{"formula": "film of Pd2Si(10-10) on CaZnF4(101)", "xc": "r2SCAN+rVV10", "minimum distance across the interface d_min [Å]": 1.65, "interfacial dipole [eV]": -0.17}
{"formula": "film of Ba2NF(10-14) on AlInP2(001) [zincblende (100)]", "xc": "r2SCAN+rVV10", "minimum distance across the interface d_min [Å]": 1.81}
{"formula": "film of BaAu2P4(001) on InSb(110)", "xc": "r2SCAN+rVV10", "minimum distance across the interface d_min [Å]": 2.81}
{"formula": "Pbcn Mo2C(010) on Ibam SiS2(010)", "xc": "r2SCAN+rVV10", "minimum distance across the interface d_min [Å]": 2.37, "interfacial dipole [eV]": -0.38}